Within r²SCAN+rVV10, anatase TiO2 co-doped with 1 In and 1 V on Ti sites per 16 formula units (lowest-energy config. found, stress σ = 0, s.g. P1) (remark: not checked against measurements) is found to have a mean bond length of Ti of 1.942 Å, a shortest bond of Ti of 1.782 Å, an effective coordination number of Ti of 5.8, a largest displacement of Ti from its ideal site of 0.25 Å, a mean bond length of V of 1.810 Å and a shortest bond of V of 1.654 Å. Within r²SCAN+rVV10, anatase TiO2 co-doped with 1 Zn and 1 W on Ti sites per 16 formula units (most stable configuration found, fully relaxed cell, orthorhombic Pmm2) (remark: not checked against measurements) is found to have a mean bond length of Ti of 1.943 Å, a shortest bond of Ti of 1.854 Å, an effective coordination number of Ti of 5.9, a largest displacement of Ti from its ideal site of 0.11 Å, a mean bond length of Zn of 2.040 Å and a shortest bond of Zn of 1.980 Å. Within r²SCAN+rVV10, rutile TiO2 with 1 Be for Ti and 1 W for Ti in 16 formula units (lowest arrangement found, stress-free, space group P1) (remark: not checked against measurements; the rutile cell is partly reconstructed; the rutile cell can't hold a distortion that may lower it) is found to have a mean bond length of Ti of 1.944 Å, a shortest bond of Ti of 1.792 Å, an effective coordination number of Ti of 5.7, a largest displacement of Ti from its ideal site of 0.22 Å, a mean bond length of W of 1.893 Å and a shortest bond of W of 1.771 Å. Within r²SCAN+rVV10, anatase TiO2:B,F (1 B replacing Ti, 1 F replacing O, 16-formula-unit cell) (lowest-energy config. found, stress σ = 0, s.g. P1) (remark: not checked against measurements) is found to have a mean bond length of Ti of 1.940 Å, a shortest bond of Ti of 1.797 Å, an effective coordination number of Ti of 5.8, a largest displacement of Ti from its ideal site of 0.15 Å, a mean bond length of B of 1.379 Å and a shortest bond of B of 1.366 Å. anatase TiO2 co-doped with 1 In and 1 Sb on Ti sites per 16 formula units (lowest-energy config. found, stress σ = 0, s.g. P1) was studied in r²SCAN+rVV10 (remark: not checked against measurements), where its mean bond length of Ti equals 1.948 Å, its shortest bond of Ti equals 1.833 Å, its effective coordination number of Ti equals 5.9, its largest displacement of Ti from its ideal site equals 0.11 Å, its mean bond length of Sb equals 1.964 Å and its shortest bond of Sb equals 1.950 Å. Within r²SCAN+rVV10, anatase TiO2 co-doped with 2 Y and 1 Mo on Ti sites per 16 formula units (lowest-energy config. found, stress σ = 0, s.g. P1) (remark: not checked against measurements) is found to have a mean bond length of Ti of 1.938 Å, an effective coordination number of Ti of 5.6, a mean bond length of Mo of 1.871 Å, an effective coordination number of Mo of 5.3, a mean bond length of Y of 2.208 Å and an effective coordination number of Y of 5.8.